PBE+D3(BJ) predicts that I substituting for Se (I_Se) in TeSe [P3_221] (under +1.6% of biaxial strain in the (0001) plane, 1 in 12) has a substitution energy of 0.43 eV.

MS2 predicts that As substituting for N (As_N) (site 3 of 6) in InGa4YN6 [P3m1] (1 in 18) (remark: doubtful: it includes the strain energy of another functional's geometry) has a substitution energy of 0.64 eV.

PET-OMat-S (machine-learned potential) gives Cu substituting for Ag (Cu_Ag) (9-fold site) in MgYAg [P31m] (1 in 9) a substitution energy of 0.24 eV.

DFT-LDA gives Br substituting for Se in Pb4S2SeTe [R3m] (1 in 4) (remark: doubtful: it includes the strain energy of another functional's geometry) a substitution energy of -0.16 eV.

DFT (PBE) gives Cd substituting for Al (Cd_Al) in Al4Sb2AsP [P-42m] (1 in 16) (remark: doubtful) a substitution energy of 0.88 eV.

PET-OMAD-S (machine-learned potential) gives Ta substituting for Nb in AlB2-type NbB2 [P6/mmm] (under +1.2% of biaxial strain in the (0001) plane, 1 in 8) a substitution energy of 0.15 eV.

SevenNet-0 (machine-learned potential) predicts that Se substituting for As in Al4P2AsSb [Pm] (1 in 4) has a substitution energy of -0.50 eV.

DFT (PBE) gives Sb substituting for Si (Sb_Si) (site 2 of 2) in ordered Sn0.25Si0.75O2 [P2/m] (1 in 12) (remark: doubtful) a substitution energy of 5.83 eV.

DFT-LDA gives Zn substituting for Li (Zn_Li) in LiF [I4/mmm] (under +0.5% of biaxial strain in the (001) plane, 1 in 16) (remark: doubtful: it includes the strain energy of another functional's geometry) a substitution energy of 5.71 eV.

DFT (r2SCAN) gives Ca substituting for Y (Ca_Y) in YInGa2N4 [I-4] (1 in 4) a substitution energy of 2.93 eV.

MACE-MPA-0 (machine-learned potential) gives O substituting for N (O_N) (next to 3 Al and 1 Ga) in Ga5AlN3P3 [P3m1] (1 in 9) a substitution energy of -2.29 eV.

LAK gives Sr substituting for La (Sr_La) in CeLaFe2Si2 [P4mm] (1 in 4) (remark: doubtful: it includes the strain energy of another functional's geometry) a substitution energy of 1.09 eV.

DFT (r2SCAN) gives Ge substituting for P (Ge_P) (next to 3 Al and 1 In) in CuPt-ordered In0.5Al0.5P (1 in 14) (remark: doubtful: it includes the strain energy of another functional's geometry) a substitution energy of 2.22 eV.

DFT (PBE) gives V substituting for Hf in HfZrMo4 [F-43m] (1 in 4) a substitution energy of 1.63 eV.

DFT (PBEsol) predicts that Sr substituting for K (site 4 of 4) in K6Cl5Br [P2/m] (1 in 12) (remark: doubtful: it includes the strain energy of another functional's geometry) has a substitution energy of 0.81 eV.

DFT (r2SCAN) gives Sb substituting for Ge (Sb_Ge) (site 2 of 2) in GeSi6 [Cm] (1 in 6) a substitution energy of 1.26 eV.